Q: What does rev-vdW-DF2 give for the reaction Mo((CH3)3CN)2N* → Mo((CH3)3CN)N* + (CH3)3CN* on Mo/N-terminated β-Mo2N(001) (remark: the saddle has no imaginary mode on a rigid slab; the program warned about an electronic state)?
A: The Mo-N distance in the transition state (breaking bond) is 2.76 Å, the net Bader charge on the adsorbate in the transition state is -1.70 e and the zero-point correction to the forward barrier is -0.04 eV.

Task: estimate the rev-vdW-DF2 result for the reaction Mo(N(CH3)2)4* → Mo(N(CH3)2)3* + N(CH3)2* on Mo(110) precovered with 3.4 C2H5 per nm² (supercell area of 1.75 nm²).
Answer: Mo-N distance in the transition state (breaking bond) 2.90 Å, magnitude of the transition state's imaginary frequency (rigid slab) 164 cm-1, net Bader charge on the adsorbate in the transition state -0.97 e and zero-point correction to the forward barrier -0.08 eV